Al3AsSb2 [P3m1]
functional: PET-OMat-S (machine-learned potential)
elastic tensor component C44: 25.67 GPa
Poisson's ratio (Hill): 0.259
estimated Vickers hardness (empirical correlation): 4.573 GPa
longitudinal wave velocity of the polycrystalline aggregate: 4.853 km/s
isotropic aggregate VS: 2.766 km/s
ΘD (elastic): 301.7 K

L12 Pt3Ga, on the lattice of Pt3Al
functional: DFT (PBEsol)
elastic tensor component C44: 120.3 GPa
Poisson's ratio (Hill): 0.333
longitudinal wave velocity of the polycrystalline aggregate: 4.634 km/s
isotropic aggregate VS: 2.319 km/s
ΘD (elastic): 317.4 K

PtAg5 [#164]
functional: EAM (force field)
elastic tensor component C44: 29.15 GPa
Poisson's ratio (Hill): 0.359
longitudinal wave velocity of the polycrystalline aggregate: 3.677 km/s
isotropic aggregate VS: 1.724 km/s
ΘD (elastic): 227.4 K

BaCaSn2O6 [#123]
functional: MACE-MPA-0 (machine-learned potential)
elastic tensor component C44: 69.53 GPa

GeSSe [P3m1]
functional: PBE+D3(BJ)
elastic tensor component C44: 10.99 GPa

C7Si [P3m1]
functional: GFN1-xTB (tight binding)
elastic tensor component C44: 258.6 GPa
Poisson's ratio (Hill): 0.185
estimated Vickers hardness (empirical correlation): 47.97 GPa
longitudinal wave velocity of the polycrystalline aggregate: 15.50 km/s
isotropic aggregate VS: 9.640 km/s
ΘD (elastic): 1669 K

face-centered cubic metallic rhodium
functional: DFT (PBE)
elastic tensor component C44: 178.7 GPa
Poisson's ratio (Hill): 0.255
longitudinal wave velocity of the polycrystalline aggregate: 6.104 km/s
isotropic aggregate VS: 3.499 km/s
ΘD (elastic): 478.5 K
experiment: C44 = 184 GPa (single crystal), Poisson's ratio = 0.26 (fcc, 293 K), longitudinal speed of sound = 6190 m/s, transverse speed of sound = 3470 m/s, or 3.47 km/s, Debye temperature = 480 K (low-temperature value)

scandium monosulfide (ScS) [#225], on the lattice of LaS
functional: r2SCAN meta-GGA
elastic tensor component C44: 23.18 GPa
Poisson's ratio (Hill): 0.067